DFT results

[r²SCAN+rVV10] atomic O adsorbed on a free monolayer of h-BN, coverage 0.74 per nm²: shortest bond from adsorbate O to surface N = 1.50 Å, shortest bond from adsorbate O to surface B = 1.46 Å